Calculated properties

Formula	Symmetry	System	Method	Result	experimental value
alpha-MoB2	P6/mmm	on the lattice of TaB2	DFT-PBE	density of states N(E) averaged over approximately EF ± 0.2 eV 0.539 states/eV per atom; average vF 5.997 10⁵ m/s; Drude plasma energy ħω_p averaged over directions 7.772 eV; in-plane Drude plasma frequency 7.401 eV; intraband plasma energy for polarisation parallel to the c axis 8.465 eV; direction-averaged resistivity scaling figure of merit (ρ0λ) 5.421 10⁻¹⁶ Ω m²	-
tin antimonide	P4/mmm	-0.75% uniaxial strain along [110]	DFT-PBE	unit cell dimension a 3.085 Å; c-axis length 6.230 Å; mass per unit volume 6.734 g cm⁻³; mean nearest-neighbour distance 3.085 Å; minimum first-shell coordination distance d_min of Sb 3.085 Å; maximum distance from Sb to its first-shell neighbors 3.115 Å	unstrained SnSb (B1, Fm-3m): density = 6.94 g/cm³